1. monoclinic ZrO2 [P21/c], Ge on Zr's site next to La on Zr's site, charge 0, spin 1/2, about C1 symmetry, nucleus: O with 3 Zr at 2.13 to 2.18 Å and 1 O at 2.15 Å, with the most spin: DD-PBE0 on HSE06 geometries (remark: a lower, rearranged state exists) isotropic hyperfine interaction with the oxygen-17 nucleus -61.8 MHz, uniaxial hyperfine constant b of the oxygen-17 nucleus (A∥ = a + 2b) -88.5 MHz, e²qQ/h for ¹⁷O -8.03 MHz, atomic spin population (Voronoi partitioning) 0.545 electrons